Computed values

crystal; space group; method; elastic tensor component C44 [GPa]; νH; polycrystalline longitudinal elastic wave velocity vl [km/s]; vt (polycrystal) [km/s]; elastic Debye temperature θD [K]
Ag2ZnSnS4; I-42m; vdW-DF-cx; 22.64; 0.382; 4.211; 1.843; 217.7
tetragonal CsCaHF2; P4/mmm, No. 123; HSE06; 22.16; 0.231; 4.462; 2.639; 326.1